Computed values

1. N vacancy close to the Si(111)/Si3N4 interface, 2.2 Å into a-Si3N4 from interface 2, 3 Si neighbors, E_F = E_VBM(Si), N2 molecule reference: DFT (r2SCAN) (remark: one site in one model; not checked against measurements) E_f (q = +1) 4.55 eV, E_f (q = 0) 5.20 eV, E_f (q = -1) 4.58 eV